Computed values

HSE predicts that orthorhombic ordered Zr<sub>2</sub>PtPdAl<sub>0.5</sub>Ga<sub>1.5</sub> (Imm2) (remark: doubtful: it includes the strain energy of another functional's geometry) has an alloy formation enthalpy from the P-6m2 parent compounds Zr<sub>2</sub>PtPdGa<sub>2</sub> and Zr<sub>2</sub>PtPdAl<sub>2</sub> of -5.097 meV/atom.
HSE predicts that orthorhombic GaAlPdPtZr<sub>2</sub> (Amm2) (remark: doubtful: it includes the strain energy of another functional's geometry) has an alloy formation enthalpy from the P-6m2 parent compounds Zr<sub>2</sub>PtPdGa<sub>2</sub> and Zr<sub>2</sub>PtPdAl<sub>2</sub> of 8.885 meV/atom.